{"formula": "a-InGaZnO₄ at a low density of 5.24 g/cm³", "case": "O atom (bonded to 2 In and 2 Zn; 3.00 Å from the defect) at an O vacancy holding one H (charge -1; as H on metal; the missing O was bonded to 1 In, 1 Ga and 1 Zn; nearest metals In at 1.5 Å, Ga at 1.7 Å, Zn at 1.9 Å, Zn at 3.4 Å and Zn at 3.4 Å)", "xc": "r²SCAN", "remark": "such values missed their lab check; a learned potential made the glass; metals trap two of the electrons, and in HSE06 such forms are almost never as stable as charge +1; the sign means little, as η is near 1", "oxygen-17 quadrupolar coupling C_Q [MHz]": 4.03, "quadrupolar asymmetry parameter η_Q": 0.90}